Calculated properties

| formula | case | method | remark | quadrupole coupling constant C_Q of ¹¹⁵In [MHz] |
|---|---|---|---|---|
| amorphous indium gallium zinc oxide with an atomic ratio of In:Ga:Zn = 2:3:1 | In atom (bonded to 6 O at 2.04 to 2.33 Å), defect-free, quenched sample 1 | HSE06 on r²SCAN geometries | such values missed their lab check, which had only other elements; a learned potential made the glass; the sign means little, as η is near 1 | -171 |